Computed values

Calculations on the Ti-Mn-Pd-Al compound Ti3MnPd2Al3 (P-62m, hexagonal) with r²SCAN yield a 3p orbital population per Al atom (occupied states) of 2.5 and a barycentre of the filled part of the Al 3p band referenced to the Fermi energy of -3.31 eV.
Calculations on the La-Co-Ga compound LaCo2Ga (Pmma, orthorhombic) with r²SCAN yield a 5d orbital population per La atom (occupied states) of 2.3, a barycentre of the filled part of the La 5d band referenced to the Fermi energy of -2.38 eV, a 4f orbital population per La atom (occupied states) of 0.2, a barycentre of the filled part of the La 4f band referenced to the Fermi energy of -1.50 eV, a 3d orbital population per Co atom (occupied states) of 7.7 and a barycentre of the filled part of the Co 3d band referenced to the Fermi energy of -2.59 eV.
With r²SCAN, we obtain for CuF (copper(I) fluoride) (I4_1/amd, tetragonal) a 3d orbital population per Cu atom (occupied states) of 9.6, a copper 3d band centre (filled states only, valence band top at zero) of -1.73 eV, a 2p orbital population per F atom (occupied states) of 5.7 and a fluorine 2p band centre (filled states only, valence band top at zero) of -5.78 eV.
With r²SCAN+rVV10, we obtain for barium silver antimonide (BaAg4Sb3) (P4/mmm, tetragonal) a 5p orbital population per Ba atom (occupied states) of 6.0, a barycentre of the filled part of the Ba 5p band referenced to the Fermi energy of -14.03 eV, a 4d orbital population per Ag atom (occupied states) of 9.9, a barycentre of the filled part of the Ag 4d band referenced to the Fermi energy of -4.97 eV, a 5s orbital population per Sb atom (occupied states) of 1.7 and a barycentre of the filled part of the Sb 5s band referenced to the Fermi energy of -9.74 eV.